Simulation summary

rev-vdW-DF2 gives an ordered monolayer of the phosphonic acid C11H26NO3P (R-PO(OH)2 → RPO3H* + ½ H2, R = 11-aminoundecyl) on pristine TiN(100) (3.2 molecules per nm², 2 per cell) (remark: not checked against measurements) a monolayer formation energy per molecule from the uncoated substrate and the vapor (negative values favorable) of -3.91 eV, a SAM formation energy per area vs the unfunctionalized surface and gas-phase precursor (favorable when negative) of -12.5 eV/nm² and a substrate workfunction (WF) before SAM deposition of 3.18 eV.

BEEF-vdW on rev-vdW-DF2 geometries predicts that an ordered monolayer of the phosphonic acid C6H7O3P (R-PO(OH)2 → RPO3* + H2, R = phenyl) on pristine NiAl(110) (3.46 molecules per nm², 2 per cell) (remark: not checked against measurements; the molecules pull a cation off the surface, and may etch it) has a monolayer formation energy per molecule from the uncoated substrate and the vapor (negative values favorable) of -2.71 eV.

r2SCAN+rVV10 on rev-vdW-DF2 geometries gives an ordered monolayer of the phosphonic acid C11H25O3P (R-PO(OH)2 → RPO3H* + H*, R = undecyl, H* on a surface anion) on bare AlN(10-10) (4.32 molecules per nm², 2 per cell) (remark: not checked against measurements; protons moved, so the layer isn't quite the equation's product; the molecules pull a cation off the surface, and may etch it) a monolayer formation energy per molecule from the uncoated substrate and the vapor (negative values favorable) of -6.83 eV.

optB88-vdW on rev-vdW-DF2 geometries gives an ordered monolayer of the phosphonic acid C11H26NO3P (R-PO(OH)2 → RPO3H* + ½ H2, R = 11-aminoundecyl) on bare (111)-oriented nickel surface (3.85 molecules per nm², 1 per cell) (remark: not checked against measurements) a monolayer formation energy per molecule from the uncoated substrate and the vapor (negative values favorable) of -2.86 eV.

BEEF-vdW on rev-vdW-DF2 geometries gives an ordered monolayer of the amine C18H39N (R-NH2 → RNH2*, R = octadecyl) on bare Pt(111) (4.28 molecules per nm², 2 per cell) (remark: not checked against measurements) a monolayer formation energy per molecule from the uncoated substrate and the vapor (negative values favorable) of -1.78 eV and a substrate workfunction (WF) before SAM deposition of 5.92 eV.

r2SCAN+rVV10 on rev-vdW-DF2 geometries gives an ordered monolayer of the amine C4H11N (R-NH2 → RNH2*, R = butyl) on bare Ta(110) (5.21 molecules per nm², 2 per cell) (remark: not checked against measurements) a monolayer formation energy per molecule from the uncoated substrate and the vapor (negative values favorable) of -1.25 eV and a substrate workfunction (WF) before SAM deposition of 5.00 eV.

optB88-vdW on rev-vdW-DF2 geometries predicts that an ordered monolayer of the aminosilane C8H21NSi (O-H* + R-SiMe2(NMe2) → O-SiMe2R* + HNMe2, R = butyl) on hydroxylated monoclinic ZrO$_{2}$($\bar{1}$11) at a bridging-OH density of 4.5 nm⁻² (2.25 molecules per nm², 1 per cell) (remark: not checked against measurements; includes a rearrangement of the surface) has a monolayer formation energy per molecule from the uncoated substrate and the vapor (negative values favorable) of -1.38 eV.

r2SCAN+rVV10 on rev-vdW-DF2 geometries gives an ordered monolayer of the alcohol C4H10O (R-OH → RO* + H*, R = butyl, H* on a surface anion) on pristine MgO(100) (4.55 molecules per nm², 2 per cell) (remark: not checked against measurements; protons moved, so the layer isn't quite the equation's product) a monolayer formation energy per molecule from the uncoated substrate and the vapor (negative values favorable) of -1.13 eV.

rev-vdW-DF2 predicts that an ordered monolayer of the phosphonic acid C10H6F17O3P (R-PO(OH)2 → RPO3H* + ½ H2, R = 1H,1H,2H,2H-perfluorodecyl) on bare (0001)-oriented ruthenium surface (2.27 molecules per nm², 1 per cell) (remark: not checked against measurements) has a monolayer formation energy per molecule from the uncoated substrate and the vapor (negative values favorable) of -2.23 eV, a SAM formation energy per area vs the unfunctionalized surface and gas-phase precursor (favorable when negative) of -5.1 eV/nm² and a substrate workfunction (WF) before SAM deposition of 5.34 eV.

optB88-vdW on rev-vdW-DF2 geometries gives an ordered monolayer of the phosphonic acid C11H25O3P (R-PO(OH)2 → RPO3H* + ½ H2, R = undecyl) on bare (111)-oriented silver surface (4.63 molecules per nm², 1 per cell) (remark: not checked against measurements) a monolayer formation energy per molecule from the uncoated substrate and the vapor (negative values favorable) of -2.43 eV.

rev-vdW-DF2 gives an ordered monolayer of the thiol C11H25NS (R-SH → RS* + H*, R = 11-aminoundecyl, H* on a surface anion) on bare rutile TiO2(110) (5.23 molecules per nm², 2 per cell) (remark: not checked against measurements; sensitive to the slab's thickness; not every molecule is bonded to the surface; protons moved, so the layer isn't quite the equation's product) a monolayer formation energy per molecule from the uncoated substrate and the vapor (negative values favorable) of -1.60 eV and a SAM formation energy per area vs the unfunctionalized surface and gas-phase precursor (favorable when negative) of -8.3 eV/nm².

rev-vdW-DF2 gives an ordered monolayer of the sulfonic acid C8H18O3S (R-SO3H → RSO3* + ½ H2, R = octyl) on bare (111)-oriented aluminum surface (4.84 molecules per nm², 1 per cell) (remark: not checked against measurements; a thicker slab binds a little more weakly) a monolayer formation energy per molecule from the uncoated substrate and the vapor (negative values favorable) of -2.60 eV and a SAM formation energy per area vs the unfunctionalized surface and gas-phase precursor (favorable when negative) of -12.6 eV/nm².

optB88-vdW on rev-vdW-DF2 geometries predicts that an ordered monolayer of the aminosilane C22H49NSi (O-H* + R-SiMe2(NMe2) → O-SiMe2R* + HNMe2, R = octadecyl) on hydroxylated wurtzite ZnO(0001), with 5.6 bridging OH per nm² (2.77 molecules per nm², 1 per cell) (remark: not checked against measurements; the polar slab has an unscreened field) has a monolayer formation energy per molecule from the uncoated substrate and the vapor (negative values favorable) of -2.88 eV.

BEEF-vdW on rev-vdW-DF2 geometries predicts that an ordered monolayer of the thiol C12H26S (R-SH → RS* + ½ H2, R = dodecyl) on bare (0001)-oriented titanium surface (5.39 molecules per nm², 2 per cell) (remark: not checked against measurements; r2SCAN+rVV10's magnetism here may be an artefact; without spin, though the layer may be magnetic) has a monolayer formation energy per molecule from the uncoated substrate and the vapor (negative values favorable) of -2.99 eV.

BEEF-vdW on rev-vdW-DF2 geometries predicts that an ordered monolayer of the sulfonic acid C4H10O3S (R-SO3H → RSO3* + H*, R = butyl, H* on a surface anion) on bare (010) facet of the β polymorph of Ga$_{2}$O$_{3}$ (4.37 molecules per nm², 3 per cell) (remark: not checked against measurements; the uncoated surface has a lower, rebuilt form) has a monolayer formation energy per molecule from the uncoated substrate and the vapor (negative values favorable) of -2.44 eV.

BEEF-vdW on rev-vdW-DF2 geometries gives an ordered monolayer of the thiol C12H23F3S (R-SH → RS* + H*, R = 12,12,12-trifluorododecyl, H* on a surface anion) on pristine GaN(10$\bar{1}$0) (3.04 molecules per nm², 1 per cell) (remark: not checked against measurements) a monolayer formation energy per molecule from the uncoated substrate and the vapor (negative values favorable) of -3.28 eV.